DFT results

Zr4Hg4C3 (P-3m1); DFT (r2SCAN); density 10.30 g/cm³; cohesive energy 4.95 eV/atom; states at Fermi level 0.334 per eV per atom
BiBrCdO<sub>2</sub> (P4mm), (001) slab; r2SCAN+rVV10 (remark: may be polar); surface energy 1.08 J/m²
F<sub>5</sub>Pa (Cmcm); r2SCAN+rVV10; energy of formation -3.95 eV per atom
GaN<sub>4</sub>SbZn<sub>2</sub> (Pc); r2SCAN+rVV10; net moment 0.00 μB per atom